Calculated properties

C12H10Br2CdN2O4 (P-1, triclinic) was studied in HSE06+D3, where its computed bandgap equals 3.27 eV.

Within DFT (r2SCAN), CoNiAu2Sn8 (Cmmm) is found to have a calculated density of 9.018 g/cm^3 and a mean nearest-neighbour (NN) spacing of 2.739 angstrom.

AgAlTiTe4 (I-4, tetragonal) was studied in PBEsol+DMFT, where its max. long-lived d moment (PM state) equals 0.036 μB and its largest unscreened (instantaneous) d-shell local moment equals 1.542 μB.

C17H22B10 (P-1, triclinic) was studied in DFT (LDA) (remark: doubtful), where its average electron effective mass equals 5.56 m_0.

Within GW (G₀W₀@PBE), C14H14N4O4 (P-1) (at 2 GPa) is found to have a computed Eg^dir of 4.000 eV.

Ba4Zn6TlGaSn8 (I-42m, tetragonal) was studied in rev-vdW-DF2, where its DOS within ~0.4 eV of EF equals 0.289 states/eV per atom.

Within revTPSS, Rb2SnSe2O8 (R-3m, rhombohedral) is found to have a heat of formation of -1.15 eV/atom.

Ru4PtNi (Pm, monoclinic) was studied in hybrid DFT (HSE06), where its computed bandgap equals 0.00 eV.